{"compound": "rhombohedral Li6Ni2CuN3", "space_group": "R-3", "method": "PBEsol", "bulk modulus [GPa]": 81}
{"compound": "tetragonal LaScSb", "space_group": "I4/mmm", "system": "spin polarisation off", "method": "r²SCAN+rVV10", "bulk modulus [GPa]": 68}
{"compound": "orthorhombic TeO3 (tellurium trioxide)", "space_group": "Fddd", "method": "r2SCAN", "bulk modulus [GPa]": 69}
{"compound": "monoclinic Ti2TcO6", "space_group": "P2/m", "method": "r2SCAN", "bulk modulus [GPa]": 216}
{"compound": "ZrNb2MnFe4", "space_group": "R3m", "method": "r2SCAN", "bulk modulus [GPa]": 143}
{"compound": "orthorhombic BaCu2S2", "space_group": "Pnma", "method": "r2SCAN", "bulk modulus [GPa]": 73}
{"compound": "rhombohedral CuVO3", "space_group": "R3c", "method": "r2SCAN", "bulk modulus [GPa]": 155}
{"compound": "hexagonal KZnSb", "space_group": "P63/mmc", "method": "r²SCAN+rVV10", "bulk modulus [GPa]": 30}